First-principles data

compound, symmetry, functional, remark, piezoelectric strain coefficient (d11) [pC/N], piezoelectric strain coefficient (d12) [pC/N], piezoelectric strain coefficient (d13) [pC/N], piezoelectric strain coefficient (d14) [pC/N], piezoelectric strain coefficient (d15) [pC/N], piezoelectric strain coefficient (d16) [pC/N]
Mn2FeWO6, P1, r2SCAN+U and HSE06, signs depend on the cell's orientation, -3.7, 5.3, 0.5, 15.1, -8.5, 8.8